DFT results

## HfO2 (Pca21), vacancy of Hf, charge -1, spin 1/2, about C1 symmetry, nucleus: Hf with 7 O at 2.05 to 2.31 Å, 4.16 Å from the atom with the most spin
hybrid DFT (HSE06) results
remark: the state is in doubt; the electron may be partly the host's own; the isotropic part lacks core polarization
A_iso(¹⁷⁷Hf): 0.88 MHz
dipolar ¹⁷⁷Hf hyperfine coupling constant T (A∥ = a_iso + 2T): 0.17 MHz

## HfSiO4 (I41/amd, #141), oxygen vacancy complexed with hydrogen in an interstitial position, charge -2, spin 1/2, about C1 symmetry, nucleus: Hf with 1 H at 2.02 Å and 7 O at 2.09 to 2.33 Å, 3.13 Å from the atom with the most spin
DD-PBE0 on HSE06 geometries results
remark: hardly checked against measurements for such a metal; the orbital term is left out, and may be large; the isotropic part lacks core polarization
A_iso(¹⁷⁷Hf): 72.5 MHz
dipolar ¹⁷⁷Hf hyperfine coupling constant T (A∥ = a_iso + 2T): 7.81 MHz

## HfZrO4 (Pc), Fe on Hf's site, polar orthorhombic phase, Hf and Zr in alternate (001) planes, charge 0, spin 3, about C1 symmetry, nucleus: Hf with 7 O at 2.02 to 2.31 Å, 4.0 Å from the atom with the most spin
PBEsol on HSE06 geometries results
remark: hardly checked against measurements for such a metal; a lower, rearranged state exists; not a gapped ground state in this method; the isotropic part lacks core polarization
A_iso(¹⁷⁷Hf): -1.32 MHz
dipolar ¹⁷⁷Hf hyperfine coupling constant T (A∥ = a_iso + 2T): -0.03 MHz